Computed values

Calculations on a surface W atom (bonded to 10 W, and to Zn of the adsorbate; level with the adsorbate-free surface's top heavy atom; one of 4 alike) beside the adsorbed product of the step ZnEt* → Zn* + Et* (earlier: ZnEt2 dissociates at its bond to Et) on bare (110)-oriented tungsten surface (θ = 0.88 nm⁻²) with r2SCAN ΔSCF on r2SCAN+rVV10 geometries (remark: its lab check passed, but had no case like this; the product may have lower forms) yield a core-level W 4f7/2 binding energy (from the Fermi level, calibrated to one measured line) of 31.00 eV, a core-level W 4f7/2 binding-energy shift (relative to the substrate's own line) of -0.39 eV, an initial-state part of the W 4f7/2 shift (relative to the substrate's own line) of -0.28 eV and a final-state (screening) part of the W 4f7/2 shift (relative to the substrate's own line) of -0.11 eV.